First-principles data

PBEsol gives MgMnZn [P4/nmm] (remark: without LO-TO splitting) a maximum zone-center phonon frequency (no LO-TO splitting) of 323 1/cm.
TM predicts that tetragonal U-Ir-Ga compound UIrGa₅ [P4/mmm] (+1% uniaxial strain along [100]) has a mean density of states in a window of roughly ±0.2 eV centred on EF of 0.506 states/eV per atom.
r2SCAN gives monoclinic Al₂AsInSb₂ [Cm] an electron band mass of 0.09 m_0.
ωB97X predicts that triclinic C₆H₁₇SbN₂O₅ [P1̄] has a theoretical Eg of 9.1 eV.